Compound, Symmetry, Functional, Color coordinate L*, a*, CIE b*, Chroma C*
Nb3Ag, Cmmm, r2SCAN meta-GGA, 84, -1, 6, 6